Computed values

Calculations on β′-TaRu(101) on top of TiSi2(021) [Cmcm] with r2SCAN+rVV10 yield a work of separation W_sep of 3.77 J m⁻², a shortest distance across the interface of 2.37 Å and a Φ(film) − Φ(substrate) of -0.296 eV.
Calculations on TiGe2/BP(001) with DFT-r2SCAN yield an interfacial energy γ of 1.20 J m⁻².
Calculations on Pn-3m Cu2O(110) on F-43m GaSb(110) with r2SCAN+rVV10 with HSE06 band edges yield a band offset VBM(film) − VBM(substrate) of -0.924 eV and a band offset CBM(film) − CBM(substrate) of 0.414 eV.
With r2SCAN+rVV10 with HSE06 band edges, we obtain for Fm-3m BaO(100) on P3m1 CuScS2(11-20) a band offset VBM(film) − VBM(substrate) of -1.31 eV and a band offset CBM(film) − CBM(substrate) of 0.0713 eV.
With r2SCAN+rVV10, we obtain for trigonal ZrTe2(0001) on top of cubic Cs2TeCl6(110) (remark: this method failed a lab check: work of separation) a work of separation W_sep of 0.142 J m⁻².
Calculations on the Hg0.5625Zn0.4375S0.5Se0.5/HgxZn1−xS (x = 0.5) heterojunction on Zn0.875Mg0.125Se(110) with HSE06 + SOC yield a band offset CBM(second layer) − CBM(first layer) of 0.111 eV, a band offset VBM(first layer) − VBM(second layer) of 0.402 eV, a calculated bandgap of the first layer of 1.02 eV and a calculated bandgap of the second layer of 1.53 eV.
Calculations on P-4m2 HgCdTe2(001) [zincblende (100)] on P-3m1 CaMg2Bi2(10-11) with r2SCAN+rVV10 with HSE06 band edges yield a band offset VBM(film) − VBM(substrate) of -1.09 eV and a band offset CBM(film) − CBM(substrate) of -1.22 eV.
With r2SCAN+rVV10, we obtain for tetragonal Nb3Si2(110) on top of tetragonal Bi2O2Te(103) (remark: this method failed a lab check: work of separation) a work of separation W_sep of 2.82 J m⁻².
Calculations on the PdBi2/monolayer PtS2 junction with r2SCAN+rVV10 with HSE06 band edges (remark: this method failed a lab check: a barrier's change between two contacts, against spectra) yield an electron Schottky barrier of 0.610 eV and a hole Schottky barrier of 2.04 eV.
Calculations on Fm-3m Ag(111) on R-3m RbLuO2(0001) with r2SCAN+rVV10 (remark: this method failed a lab check: work of separation) yield a work of separation W_sep of 0.431 J m⁻².
Calculations on the cubic MgSe2(100)/cubic CaTe(100) heterojunction with r2SCAN+rVV10 with HSE06 band edges yield a band offset VBM(film) − VBM(substrate) of -0.372 eV and a band offset CBM(film) − CBM(substrate) of 0.270 eV.
Calculations on the BeAl2O4(100) (olivine type)–Ag(001) interface with r2SCAN+rVV10 (remark: this method failed a lab check: a work of adhesion's change between two substrates) yield a work of separation W_sep of 1.22 J m⁻², an interfacial work of adhesion (bounded above by 2γ of the metal) of 1.22 J m⁻² and a Young contact angle θ_Y of 93.2 deg.
With HSE06 + SOC, we obtain for the ZnSe1−xTex (x = 0.5)/CdS1−xSex (x = 0.125) heterojunction on InP(001) a band offset CBM(second layer) − CBM(first layer) of -0.952 eV, a band offset VBM(first layer) − VBM(second layer) of 0.982 eV, a calculated bandgap of the first layer of 1.94 eV and a calculated bandgap of the second layer of 1.97 eV.
Calculations on the orthorhombic RbO(001)/cubic Ge(110) heterojunction with r2SCAN+rVV10 with HSE06 band edges yield a band offset VBM(film) − VBM(substrate) of -0.993 eV and a band offset CBM(film) − CBM(substrate) of 1.83 eV.
With r2SCAN+rVV10, we obtain for Fm-3m MgSe(100) on F-43m GaAs(110) a work of separation W_sep of 0.563 J m⁻², a shortest distance across the interface of 2.66 Å and an interface dipole Δ of -0.923 eV.
Calculations on the ZnxCd1−xSe (x = 0.5625)/ZnxCd1−xSe (x = 0.75) heterojunction on Zn0.75Cd0.25Se(001) with HSE06 + SOC yield a band offset CBM(second layer) − CBM(first layer) of 0.150 eV, a band offset VBM(first layer) − VBM(second layer) of 0.0520 eV, a calculated bandgap of the first layer of 1.79 eV and a calculated bandgap of the second layer of 1.99 eV.
Calculations on trigonal MgAl2C2(0001) on top of trigonal La2O3(0001) with r2SCAN+rVV10 yield a work of separation W_sep of 1.03 J m⁻², a shortest distance across the interface of 1.86 Å and an interface dipole Δ of 0.822 eV.
With r2SCAN+rVV10 with HSE06 band edges, we obtain for the tetragonal Zr3GeO8(101)/tetragonal Ga2AsP(100) [zincblende (110)] heterojunction a band offset VBM(film) − VBM(substrate) of -3.59 eV and a band offset CBM(film) − CBM(substrate) of 0.363 eV.
Calculations on the Bi(01-12)/monolayer SnO junction with r2SCAN+rVV10 yield a W_ad (unrelaxed) of 0.299 J m⁻², a sheet-to-surface distance of 3.44 Å, a work function Φ of the contact of 4.09 eV and a shift of the vacuum level caused by the 2D overlayer of -0.0698 eV.
With r2SCAN+rVV10, we obtain for cubic TaC(100) on top of hexagonal YB2(10-11) a work of separation W_sep of 2.29 J m⁻², a shortest distance across the interface of 1.57 Å and a Φ(film) − Φ(substrate) of 0.189 eV.
Calculations on cubic Rb3AuO(110) on top of pyrochlore Gd2Sn2O7(110) with r2SCAN+rVV10 yield a work of separation W_sep of 1.06 J m⁻², a shortest distance across the interface of 2.07 Å and an interface dipole Δ of -2.06 eV.
With r2SCAN+rVV10, we obtain for monoclinic Ba2CaP2 [P21/c] a G-modulus of 15 GPa and a tensile modulus of 39 GPa.
Calculations on the rhombohedral ZnPdF6(0001)/α-AlAsO4(0001) heterojunction with r2SCAN+rVV10 with HSE06 band edges yield a band offset VBM(film) − VBM(substrate) of -1.75 eV and a band offset CBM(film) − CBM(substrate) of -4.08 eV.
Calculations on the hexagonal CdSe(0001)A/cubic Xe(111) heterojunction with r2SCAN+rVV10 with HSE06 band edges yield a band offset VBM(film) − VBM(substrate) of 2.40 eV and a band offset CBM(film) − CBM(substrate) of -3.11 eV.
With DFT-r2SCAN, we obtain for La3Ni4P4 [Immm] (remark: the crystal is unstable) an exothermicity of the reaction with Mg(s) of 0.56 eV per Mg atom.
With r2SCAN with HSE06 band edges, we obtain for CaSr on amorphous HfO2 (remark: a learned potential made the glass; doubtful) a hole Schottky barrier of 4.71 eV.
Calculations on β-MoTe2(001) on top of hexagonal Nb2AlC(10-10) with r2SCAN+rVV10 yield a work of separation W_sep of 0.923 J m⁻², a shortest distance across the interface of 2.74 Å and a Φ(film) − Φ(substrate) of 0.601 eV.
Calculations on the trigonal SrZn2P2(10-11)/monoclinic GdNbO4(110) heterojunction with r2SCAN+rVV10 with HSE06 band edges (remark: 4f levels left out) yield a band offset VBM(film) − VBM(substrate) of 3.63 eV and a band offset CBM(film) − CBM(substrate) of -0.116 eV.
With r2SCAN with HSE06 band edges, we obtain for the Hf3Al–HfO2 interface (remark: a learned potential made the glass; doubtful) a hole Schottky barrier of 4.34 eV.
With r2SCAN+rVV10, we obtain for fcc Pt(100) on top of orthorhombic NaAlF4(010) a shortest distance across the interface of 2.85 Å and an interface dipole Δ of 0.874 eV.
With r2SCAN+rVV10, we obtain for the LiF(001) (rock salt type)–Ag(001) interface a separation between the metal and substrate slabs of 2.86 Å.
Calculations on the monoclinic Bi2Se3O10(110)/cubic Si(100) heterojunction, fit 2 with r2SCAN+rVV10 with HSE06 band edges yield a band offset VBM(film) − VBM(substrate) of -3.01 eV and a band offset CBM(film) − CBM(substrate) of 0.566 eV.